Calculated properties

At the r²SCAN level, a (10-11)-oriented AlO3Sc surface [P6_3/mmc] shows a surface energy γ of 1.62 J/m².
At the r2SCAN+U+rVV10 level, a (010)-oriented O5TaV surface [P2/c] shows a surface energy γ of 0.83 J/m².